Simulation summary

With DFT-LDA, we obtain for β-CrRbCl₃ (remark: not the ground state) a largest spin moment on one atom of 3.688 μB.